First-principles data

Compound	Space group	System	Functional	Remark	net magnetic moment μ [μB/atom]
TiNbO4	I-4m2	+2.25% shear strain between [100] and [001]	SCAN	-	0.13
trigonal CrTaTi4Si4	P3m1, no. 156	-	hybrid DFT (HSE06)	-	0.34
tetragonal Rh2UGe2	I4/mmm, no. 139	ε_[100] = +0.8%, uniaxial	DFT (LDA)	-	0.00
tetragonal Al2CuCoIr2Ti2	P-4m2, no. 115	++− spin pattern	DFT (r2SCAN)	-	0.05
tetragonal CdMnS2	P-4m2, no. 115	keeping the MnCoS2 lattice	DFT (r2SCAN)	-	1.23
monoclinic MnBa2B2O6	C2/m, no. 12	opposite spins on successive (110) layers	MS1	-	0.00
Mn3Pt	P-4m2	-1.6% uniaxial strain along [100]	DFT (r2SCAN)	-	0.00
trigonal TiCrSiC3	P3m1, no. 156	-	hybrid DFT (HSE06)	-	0.33
Zn7CuO8	P4/mmm	+1% biaxial strain in the (110) plane	DFT (r2SCAN)	-	0.06
orthorhombic SnFeMn	Pnma, no. 62	-	DFT (r2SCAN)	-	2.12
IrIn2BiO8	Cmmm	-	PBEsol+SOC	-	0.09
tetragonal AgCuNi8	P4/m, no. 83	-	DFT-PBEsol	-	0.43
trigonal Co10WNb	P312, no. 149	at 4.5 gigapascals	optPBE-vdW	-	0.77
tetragonal Ni3PdCo3Fe7	P4mm, no. 99	shear strain of +1.8% between the [001] and [100] directions	BEEF-vdW	-	1.83
orthorhombic Au5Mn	Pmmn, no. 59	-	BEEF-vdW	-	0.72
CrSCl	Pmmn	+1% biaxial strain in the (001) plane	r2SCAN+rVV10	-	1.00
hexagonal plutonium(III) fluoride	P63/mmc, no. 194	ε_[11-20] = +2.4%, uniaxial	mBEEF	-	1.25
tetragonal Pt3Ni	P4/mmm, no. 123	-	rSCAN	not the ground state	0.55
orthorhombic VWNb2S8	Cmmm, no. 65	-	DFT-PBEsol	-	0.05
orthorhombic Ni6CrHf	Pmm2, no. 25	keeping the TaCrNi6 lattice	DFT (r2SCAN)	-	0.00
tetragonal FeLa2BaS5	I4/mcm, no. 140	opposite spins on successive (101) layers	DFT-PBEsol	-	0.00
rhombohedral InMnF6	R-3m, no. 166	-	optB88-vdW	-	0.29
rhombohedral MnAg2SO6	R3, no. 146	-	DFT-PBEsol	-	0.30
tetragonal GaInNd2	P4/mmm, no. 123	keeping the La2InGa lattice	PBEsol+SOC	-	1.84